Compound & Space group & Theory & Permittivity at 633 nm (ε1) & Permittivity at 633 nm (ε2) \\
\hline
MgNiGe$_{2}$ & #63 & DFT-r2SCAN & -3.5 & 23 \\
Mg$_{6}$ZnSn & #38 & DFT-r2SCAN & -34 & 20 \\
Mg3ZrCu4 & R-3m & DFT-r2SCAN & -7.1 & 14 \\
Hf$_{6}$InSn & #123 & DFT-r2SCAN & -9.3 & 19 \\
MoCrNiIr & Pmmm & DFT-r2SCAN & 0.71 & 47 \\
CaPdTe & #186 & DFT-r2SCAN & 19 & 6.2 \\
Ti6FeRh & I4/mmm & DFT-r2SCAN & 1.3 & 27 \\
Sc$_{2}$Ga$_{2}$Al$_{3}$ & #12 & DFT-r2SCAN & 1.3 & 22 \\
Zr$_{4}$N$_{3}$ & #12 & DFT-r2SCAN & 0.10 & 26 \\
Zr3TiPd2 & P4mm & DFT-r2SCAN & -7.8 & 30 \\
Sc6ZnSb2 & P-62m & DFT-r2SCAN & 0.74 & 13 \\
LaYAu$_{2}$ & #38 & DFT-r2SCAN & -8.6 & 13 \\
La2Ir4Ge3P & P-4m2 & DFT-r2SCAN & 1.0 & 16 \\
MgFeGe & #129 & DFT-r2SCAN & -0.68 & 11 \\
Y3Au3Al8 & C2/m & DFT-r2SCAN & 0.27 & 24 \\
Zr5Pd & Cmmm & DFT-r2SCAN & -8.5 & 20 \\
ZrRuRhGa & #216 & DFT-r2SCAN & 9.1 & 24 \\
TlCrBr$_{2}$F & #123 & r2SCAN+U+rVV10 & 6.6 & 3.1 \\
CoIrGaAl & #99 & DFT-r2SCAN & 1.9 & 15 \\
SrPt$_{6}$Ga$_{4}$ & #187 & DFT-r2SCAN & -2.1 & 20 \\
Ta$_{2}$NiS$_{5}$ & #63 & r2SCAN+rVV10 & 12 & 10 \\
Cu$_{6}$TiNbS$_{8}$ & #115 & DFT-r2SCAN & 7.6 & 0.85 \\
La$_{3}$Ni$_{4}$Sn$_{4}$ & #71 & DFT-r2SCAN & 1.1 & 11 \\
RhTi$_{2}$Se$_{6}$ & #12 & r2SCAN+rVV10 & 11 & 10 \\
Au$_{2}$InGa$_{2}$ & #11 & DFT-r2SCAN & -19 & 27 \\
Ni$_{6}$CuAl & #123 & DFT-r2SCAN & -10 & 20 \\
La$_{6}$Mg$_{5}$Bi & #65 & DFT-r2SCAN & -6.7 & 20 \\
La$_{4}$Ru$_{2}$Zn$_{3}$ & #12 & DFT-r2SCAN & 1.6 & 19 \\
RhPd$_{3}$Ge$_{4}$ & #6 & DFT-r2SCAN & 5.3 & 21 \\
CoPdPt$_{2}$ & #166 & DFT-r2SCAN & -16 & 20 \\
CaNi$_{5}$ & #74 & DFT-r2SCAN & -8.3 & 20 \\
MgZr$_{2}$Zn$_{2}$ & #127 & DFT-r2SCAN & -5.3 & 22 \\